Simulation summary

AlS4Se4Ti4 in F-43m by DFT-r2SCAN -> magnetization M 0.00 μB per atom
BaMn2O7Ti2 in Imm2 by r2SCAN+U -> magnetization M 0.00 μB per atom